Computed values

Formula; Symmetry; System; Functional; Remark; Result
Hf2Ta2C3; C2/m; (001) slab, 10.6 Å film; SCAN+rVV10; -; work function φ 4.00 eV
MgPd2Cu; -; (110) thin film, about 11 Å thick, with Au for the outermost Cu; OFR2; -; work function φ 4.42 eV
TiPtCu4; F-43m; tantalum substitutional on titanium, 1 in 4; r²SCAN; -; "a 6.727 Å; doped-site bond distance d_avg, averaged over the 16 nearest neighbours 2.818 Å; per-atom volume change ΔV/V_0 0.265 %"
Ca2MgCu3Sn4; C222; nickel substitutional on copper (8-fold site), 1 in 9; AM05; doubtful: it includes the strain energy of another functional's geometry; substitutional energy 0.02 eV
NbFeIrAl; F-43m; -; HISS; -; calculated E_gap 0.00 eV
VMnNi14; P4/mmm; neutral hydrogen interstitial, 32-atom cell, from the pure elements; MACE-MPA-0 (machine-learned potential); -; E_f -0.11 eV
VGaO2; -; (11-20) thin film, about 8 Å thick (on the ordered crystal's own axes), with In for the outermost Ga; r²SCAN; doubtful: the cells may be in different spin or electronic states, so their differences needn't come from the stated change; work function φ 3.93 eV
IrRh2Co4Ni; I4/mmm; -; r²SCAN; -; "near-Fermi-level density of states (DOS, window half-width ≈ 0.4 eV) 0.954 states/eV per atom; spin polarisation near the Fermi level -45.59 %; largest local spin magnetic moment μ_spin 2.128 μ_B; formation energy referenced to the I4/mmm phases of IrRh2Ni5 and IrRh2Co5 -2.764 meV/atom"